With r²SCAN, we obtain for triclinic NaC4N3 in P-1, No. 2 an ε_inf of 2.40, a frequency of the lowest Γ-point optical mode of 50 cm^-1 and a maximum zone-center phonon frequency with LO-TO splitting of 2304 cm^-1.
Calculations on kyawthuite (BiSbO4) in C2/c, No. 15 with r²SCAN yield an ε_inf of 5.00.
Calculations on tetragonal Li2ZnSiS4 in I-4, No. 82 with r²SCAN yield an ε_inf of 4.36, a frequency of the lowest Γ-point optical mode of 114 cm^-1 and a maximum zone-center phonon frequency with LO-TO splitting of 555 cm^-1.
Calculations on monoclinic Pb3(CO3)2F2 in C2, No. 5 with r²SCAN yield an ε_inf of 3.95.
With r²SCAN, we obtain for triclinic H2IBrO2 in P1, No. 1 an ε_inf of 3.12.
Calculations on orthorhombic CsKPtP2 in Cmcm, No. 63 with r²SCAN yield an ε_inf of 6.84, a frequency of the lowest Γ-point optical mode of 41 cm^-1 and a maximum zone-center phonon frequency with LO-TO splitting of 508 cm^-1.
With PBEsol+U, we obtain for CsCoBr3 in P63/mmc an ε_inf of 3.83, a frequency of the lowest Γ-point optical mode of 35 cm^-1 and a maximum zone-center phonon frequency with LO-TO splitting of 219 cm^-1.
Calculations on monoclinic (H3O)Cl·H2O in Pm, No. 6 with r²SCAN yield an ε_inf of 2.30.
Calculations on LiAlSiO4 in Pc with r²SCAN yield an ε_inf of 2.46, a frequency of the lowest Γ-point optical mode of 160 cm^-1 and a maximum zone-center phonon frequency with LO-TO splitting of 1100 cm^-1.
With r²SCAN, we obtain for Rb6AlSb3 in P21/m an ε_inf of 6.10.
With r²SCAN, we obtain for monoclinic Ca2Zr3O8 in Pm, No. 6 an ε_inf of 4.32, a frequency of the lowest Γ-point optical mode of 68 cm^-1 and a maximum zone-center phonon frequency with LO-TO splitting of 779 cm^-1.
With r²SCAN, we obtain for alpha-NaAlO2 an ε_inf of 2.78, a frequency of the lowest Γ-point optical mode of 208 cm^-1 and a maximum zone-center phonon frequency with LO-TO splitting of 824 cm^-1.
With r²SCAN, we obtain for tetragonal Lu2Ti2O5Se2 in I4/mmm, No. 139 an ε_inf of 6.99, a frequency of the lowest Γ-point optical mode of 49 cm^-1 and a maximum zone-center phonon frequency with LO-TO splitting of 1017 cm^-1.
With r²SCAN, we obtain for hexagonal NaHg2O2I in P6_222, No. 180 an ε_inf of 4.97.
Calculations on cubic Cs2NaMoF6 in Fm-3m, No. 225 with PBE+U yield an ε_inf of 2.36, a frequency of the lowest Γ-point optical mode of 68 cm^-1 and a maximum zone-center phonon frequency with LO-TO splitting of 475 cm^-1.
Calculations on triclinic Si(BO3)Cl in P-1, No. 2 with r²SCAN yield an ε_inf of 2.26.